DFT results

Formula & Space group & Case & Functional & Onset energy of strong light absorption (abs. coeff. 10/μm) [eV] & Reflectivity at 589 nm [%] & Index of refraction n for 589 nm light & Extinction coefficient k at 589 nm & Index of refraction n for 193 nm light & Extinction coefficient k at 193 nm & experimental value \\
\hline
RuCrP & Pnma & at 7.5 GPa & HSE & 1.240 & 54.62 & 5.022 & 2.828 & 1.929 & 2.024 & - \\
Ba2Ca4TiO8 & I4/mmm & - & HSE & 4.979 & 9.925 & 1.920 & 0.000 & 1.738 & 0.737 & - \\
BaGeAs$_{2}$O$_{8}$ & C2/m & +0.8% biaxial strain in the (001) plane & GGA-PBEsol & 4.324 & 10.79 & 1.979 & 0.000 & 2.011 & 0.619 & - \\
titanite-type CaGe2O5 & C2/c & at 4 GPa & GGA-PBEsol & 4.552 & 11.69 & 2.039 & 0.000 & 2.354 & 0.553 & - \\
KAlSe2 & I4/mcm & +2.4% biaxial strain in the (001) plane, other dimensions held & r²SCAN & 4.379 & 14.93 & 2.259 & 0.000 & 2.634 & 1.925 & - \\
AlCs$_{2}$H$_{4}$F & P4/mmm & - & RS-DDH & 6.495 & 5.248 & 1.594 & 0.000 & 1.882 & 0.141 & - \\
Ba2TeSe2 & I4/mmm & - & GGA-PBEsol & 2.075 & 34.02 & 3.728 & 0.496 & 1.538 & 1.779 & - \\
K2SrPbSi2O7 & P3 & on the lattice of K2SrPbGe2O7 & MN12-SX & 4.902 & 7.001 & 1.720 & 0.000 & 1.911 & 0.618 & - \\
SrGa2P2 & P63/mmc & - & TM & 2.027 & 39.62 & 4.317 & 0.570 & 1.018 & 2.390 & - \\
Bi2AlS4I & C2/m & -2% biaxial strain in the (001) plane & HSE & 3.021 & 28.22 & 3.266 & 0.056 & 1.352 & 1.785 & - \\
SiGeO$_{4}$ & I-4 & - & QSGW & 10.69 & 3.133 & 1.430 & 0.000 & 1.490 & 0.000 & - \\
Ti2Zr2S7Se & P3m1 & - & r2SCAN+D3(BJ) & 1.438 & 42.25 & 3.745 & 1.850 & 1.825 & 1.891 & - \\
Al$_{6}$PAs$_{5}$ & R3 & on the lattice of Ga6PAs5 & r²SCAN & 3.363 & 26.99 & 3.163 & 0.000 & 1.500 & 2.895 & - \\
4H-ZnS & - & +0.5% biaxial strain in the (11-20) plane & GW (G0W0 from r2SCAN) & 4.758 & 16.09 & 2.340 & 0.000 & 3.094 & 1.236 & unstrained ZnS (phase not stated): refractive index = 2.356 (298 K) \\
CaTeF$_{6}$ & C2/m & - & r²SCAN & 4.959 & 5.134 & 1.586 & 0.000 & 1.056 & 0.000 & - \\
Cu$_{2}$BeGeS$_{4}$ & I-4 & -1% biaxial strain in the (001) plane & GW (G0W0 from r2SCAN) & 2.644 & 25.35 & 3.028 & 0.007 & 2.503 & 1.703 & - \\